Computed values

Si3P4 [C2/m] was studied in r²SCAN, where its formation energy equals -0.12 eV per atom.

Within r²SCAN, Ba2In2O4(O2) [Amm2] is found to have a mean linear thermal expansion at 300 K in the full quasi-harmonic approximation by r2SCAN of 13.8 10⁻⁶/K, a share of the positive part of the expansion at 300 K that modes with a negative Grüneisen parameter cancel, by r2SCAN of 0.00 % and a product of Young's modulus and the square of r2SCAN's mean linear expansion at 300 K of 19.6 J/(m³ K²).

Within r²SCAN, SrCdO2 [P3m1] is found to have a net magnetic moment of 0.00 μB per atom.

Within r²SCAN+U, Na2MgCrO4 [Pc] is found to have a shear modulus of 28 GPa and a Young's modulus of 74 GPa.

beta-hafnium oxide phosphate was studied in r²SCAN, where its formation energy equals -3.13 eV per atom.

Within r²SCAN, NaTlAl2(CN2)4 [P21212] is found to have a bulk modulus of 98 GPa.

ZnBe3Se4 [P-43m] was studied in full matrix elements in PBEsol, on HSE06's bands, where its hole mobility from full matrix elements equals 120 cm²/(V s).

Within r²SCAN+rVV10, K3BaCoHf4O12 [P3m1] is found to have a density of 7.17 g/cm³ and a cohesive energy of 6.40 eV/atom.

Within G0W0 with spin-orbit coupling, Ra2HfO4 [Pbam] is found to have a computed band gap of 4.43 eV.

Ni2InP [Pmmn] was studied in PBEsol, where its resistivity at 300 K equals 23.1 μΩ cm.

Within strained cells' levels (r²SCAN, without spin-orbit coupling), Sr6GeN2Se [Pmn21] (temperature: 600, bands: hse06, carriers: holes, doping: 19) is found to have a holes' deformation potential of 1.9 eV.

Within r²SCAN, Y2Ti2O7 [P-1] (remark: without LO-TO splitting) is found to have a highest zone-center phonon frequency of 819 cm⁻¹.

Within r²SCAN, CaScB3O7 [Cmm2] is found to have a static dielectric constant of 9.9.

Within Boltzmann equation in PET-MAD, on a structure that the potential relaxed and DFT didn't, HgGa2SiAs4 [I-42m] (temperature: 300, grain: 50) is found to have a mean lattice thermal conductivity at 300 K by the Boltzmann equation in a learned potential of 8.53 W/(m K), a lattice thermal conductivity in its best direction at 300 K by the Boltzmann equation in a learned potential of 8.97 W/(m K), a lattice thermal conductivity in its worst direction at 300 K by the Boltzmann equation in a learned potential of 7.65 W/(m K), a ratio of the best direction's lattice thermal conductivity to the worst's at 300 K by the Boltzmann equation in a learned potential of 1.17, a mean lattice thermal conductivity with one isotope of each element at 300 K by the Boltzmann equation in a learned potential of 8.62 W/(m K) and a mean width of the phonons, as a share of their frequency, at 300 K by the Boltzmann equation in a learned potential of 0.90 %.

A (10-4)-oriented surface of Sc4Ti3O12 [P-1] was studied in r²SCAN, where its surface energy equals 0.90 J/m².

Within rev-vdW-DF2, PbSb2B6N6Te [P3] is found to have a density of 4.60 g/cm³ and an energy above competing phases of 44 meV/atom.